Calculated properties

RPBE run on isolated W adatom on Cu(100) covered with 0.25 ML of Cl (remark: the same calculation in r2SCAN+rVV10 missed its lab check on metal adatoms; the adatom is metastable, as it's lower once it enters or rearranges the surface; functionals disagree on its spin; the added element's arrangement is assumed) finished: adatom adsorption energy E_ads (gas-phase atom as zero, negative if bound) = -5.022 eV
r2SCAN+rVV10//rev-vdW-DF2 run on NH₃(ads) → NH₂(ads) + H(ads) on Ru(0001) at a Cl precoverage of 6.9 nm⁻², 1.02 nm² cell (remark: the same calculation in rev-vdW-DF2 missed its lab check on clean surfaces' barriers) finished: activation energy from the adsorbed reactant = 1.78 eV, Ea,rev (from separately adsorbed products) = 1.08 eV, Ea,app (from the gas-phase reactant) = 0.51 eV, transition-state energy relative to that on the clean surface, both referenced to the gas phase = 0.57 eV
HSE06 ΔSCF on r2SCAN+rVV10 geometries run on F-terminated Si(100)-(2×1) (one F per dimer atom), I atom (bonded to Si of the surface) of reacted SiH2I2 (split into FH2ISi (with F from the slab, with no bond to the surface) and I (on Si)), coverage 0.85 per nm² (remark: its lab check passed, but had no case like this; other products may be lower) finished: I 3d5/2 binding energy (referenced to the vacuum level of the adsorbate-free surface, calibrated to one measured line) = 625.79 eV
DFT-HSE06 run on HfZrO4 (Pc), Sc on Hf's site next to Ti on Hf's site, polar orthorhombic phase, Hf and Zr in alternate (001) planes, charge 0, spin 1/2, about C1 symmetry, nucleus: Sc with 7 O at 2.10 to 2.32 Å, part of the defect, 2.16 Å from the atom with the most spin (remark: a lower, rearranged state exists) finished: site spin magnetisation (Voronoi-cell integration) = -0.009 electrons, integrated s spin density inside the atomic PAW sphere = -0.001 electrons, net p-electron spin within the atom's projector augmented-wave sphere = -0.002 electrons, d contribution to the site's PAW-sphere spin magnetisation = -0.009 electrons